DFT results

## Y<sub>2</sub>TaNbO<sub>8</sub> (C2, #5), neutral Y-site vacancy (site 1 of 2), 24-atom cell, chemical potentials of the pure elements
PBEsol results
remark: doubtful: the cell isn't fully relaxed
formation enthalpy: 14.84 eV

## LiNiZn<sub>2</sub> (Fm-3m, #225)
PBEsol results
a-axis length: 5.781 Å

## CaLa<sub>5</sub>(010) surface (C2/m, #12), 7.5 Å thick
PBEsol results
density of states within about 0.2 eV of the Fermi energy: 1.738 states/eV per atom

## InAlNSb (P3m1), (11-20) surface, 3.9 Å film
LDA results
calculated E<sub>gap</sub>: 1.46 eV

## B2 ScRu(110) surface, 13.4 Å thick
PBEsol results
density of states within about 0.2 eV of the Fermi energy: 0.849 states/eV per atom

## Al<sub>3</sub>NPAs (Imm2, #44)
mBJ results
calculated largest eigenvalue gap in the neighborhood of the Fermi level: 1.166 eV
calculated E<sub>LUMO</sub> − E<sub>HOMO</sub>: 1.166 eV

## GeSi<sub>5</sub> (I-4m2, #119), neutral Si on the Ge site, simulation box of 30 atoms
AM05 results
calculated largest eigenvalue gap in the neighborhood of the Fermi level: 0.498 eV
calculated E<sub>LUMO</sub> − E<sub>HOMO</sub>: 0.498 eV

## CdZn6O7 (C2/m)
r2SCAN+D3(BJ)-ATM results
heat of formation: -1.49 eV per atom

## Ga<sub>5</sub>AlP<sub>6</sub> (P3m1, #156)
PBE results
a-axis length: 3.893 Å
c-axis length: 19.07 Å

## TiSn<sub>2</sub>S<sub>6</sub> (C2/m, #12)
PET-OMAD-S+D3(BJ) (machine-learned potential) results
remark: without LO-TO splitting
highest phonon wavenumber at q = 0 (without LO–TO splitting): 355 cm-1

## 3C-SiC(110) surface, 13.9 Å layer with hydrogen surface passivation
revPBE results
calculated minimum direct band gap: 1.811 eV
experiment: bulk SiC (cubic, F-43m): smallest direct gap = 6.0 eV (300 K)

## (010) RbK5Cl6 surface (C2/m, No. 12), 20.0 Å thick film
PBE results
E<sub>vac</sub> − E<sub>CBM</sub>: 1.43 eV